Q: What does r2SCAN give for Ga-site Cd (site 2 of 2) in InGaBAs3 [P1] (1 out of 4)?
A: The length of lattice vector a is 3.817 Å, the lattice parameter b is 6.879 Å, the unit-cell parameter c is 10.42 Å, the average bond length at the dopant site (4 nearest neighbors) is 2.575 Å and the volumetric strain based on volume per atom is 0.842 %.

Q: What does r2SCAN give for Au substituting for Co in Heusler MnCo2Si [Fm-3m] (1 in 16)?
A: The length of lattice vector a is 5.645 Å, the average bond length at the dopant site (8 nearest neighbors) is 2.561 Å and the volumetric strain based on volume per atom is 3.341 %.

Task: estimate the r2SCAN result for TiTaC2 [P4/mmm].
Answer: length of lattice vector a 3.118 Å and unit-cell parameter c 4.400 Å

Q: What does r2SCAN give for Pb-site Bi (site 2 of 2) in LiIrPb2O6 [R3] (1 out of 8)?
A: The length of lattice vector a is 5.593 Å, the unit-cell parameter c is 13.92 Å, the average bond length at the dopant site (6 nearest neighbors) is 2.347 Å and the volumetric strain based on volume per atom is 0.088 %.

Task: estimate the r2SCAN result for Br-site I in Sr2CuO2Br [R-3m] (1 out of 4).
Answer: length of lattice vector a 4.058 Å, unit-cell parameter c 28.68 Å, average bond length at the dopant site (6 nearest neighbors) 3.347 Å and volumetric strain based on volume per atom 2.058 %

Q: What does r2SCAN give for Ga-site Nb in tetragonal silver gallium disulfide (1 out of 8)?
A: The length of lattice vector a is 5.753 Å, the unit-cell parameter c is 10.52 Å, the average bond length at the dopant site (4 nearest neighbors) is 2.403 Å and the volumetric strain based on volume per atom is 1.154 %.

Q: What does r2SCAN give for Si-site Sb in Ta2Co3Si [P6_3/mmc] (1 out of 6)?
A: The length of lattice vector a is 4.829 Å, the unit-cell parameter c is 7.567 Å, the average bond length at the dopant site (6 nearest neighbors) is 2.494 Å and the volumetric strain based on volume per atom is 1.975 %.

Q: What does r2SCAN give for N-site F (site 2 of 2) in Al8C3N4 [R-3m] (1 out of 12)?
A: The length of lattice vector a is 3.251 Å, the unit-cell parameter c is 55.27 Å and the volumetric strain based on volume per atom is 1.392 %.

Q: What does r2SCAN give for Cd8S7Se [Pmm2]?
A: The length of lattice vector a is 4.180 Å, the lattice parameter b is 8.362 Å and the unit-cell parameter c is 11.81 Å.

Task: estimate the r2SCAN result for Rb3KAu2Sb2 [Pm].
Answer: length of lattice vector a 6.534 Å, lattice parameter b 6.857 Å and unit-cell parameter c 6.951 Å

Task: estimate the PBEsol result for a (110)-oriented film of MnFe3PtPd (with a thickness of about 8 Å, orientation given in the ordered crystal's own axes) (remark: doubtful).
Answer: length of lattice vector a 4.512 Å, lattice parameter b 7.799 Å, avg. NN distance rNN 2.500 Å and thickness d from the bottommost to the topmost atom 6.579 Å

Q: What does HSE06 give for RbLiCdTe2 [I-4m2]?
A: The length of lattice vector a is 4.607 Å, the unit-cell parameter c is 15.50 Å, the crystal density is 4.645 g cm⁻³, the avg. NN distance rNN is 3.070 Å and the average distance between Rb and its 8 nearest neighbours is 3.923 Å.